| Crystal | System | Theory | Mean NN distance [Å] | Thickness between the outermost atoms [Å] | Nearest-neighbour distance from a substitution site to the rest of the slab [Å] |
|---|---|---|---|---|---|
| Au2InSc | thin (110)-oriented layer, thickness ~7 Å, Pd replacing the outermost Au atoms | DFT (PBEsol) | 2.766 | 4.858 | 2.676 |
| La (lanthanum metal) | thin (10-10)-oriented layer, thickness ~10 Å, Li replacing the outermost La atoms | DFT (PBEsol) | 3.466 | 6.912 | 3.471 |